Computed values

compound, symmetry, case, method, result
ZrRu4Si3, P4/mmm, on the lattice of ZrRu4Al3, TM, density of states within about 0.2 eV of the Fermi energy 0.182 states/eV per atom
titanium carbide Ti4C3, R3m, -, HSE06, density of states within about 0.2 eV of the Fermi energy 0.528 states/eV per atom
Mo-W compound Mo4W5, P-3m1, -, r2SCAN+SOC, density of states within about 0.2 eV of the Fermi energy 0.472 states/eV per atom
vanadium selenide VSe2, R-3m, -, rVV10+SOC, density of states within about 0.2 eV of the Fermi energy 0.537 states/eV per atom; maximum spin magnetic moment on a single atom 0.809 μB; magnitude of the largest atomic orbital magnetic moment 0.014 μB